First-principles data

zinc-blende ScN (space group F-43m)
functional: PBEsol
longitudinal speed of sound in a polycrystal: 7.775 km/s
transverse speed of sound in a polycrystal: 3.577 km/s
elastic Debye temperature: 495.0 K
experimental value: ScN (Fm-3m): Debye temperature 721 K